First-principles data

PBEsol run on BeCN2 (space group I-4m2) finished: B0 = 124 GPa
MACE-MPA-0 (machine-learned potential) run on AlInTe₂ (space group R-3m) finished: B0 = 35 GPa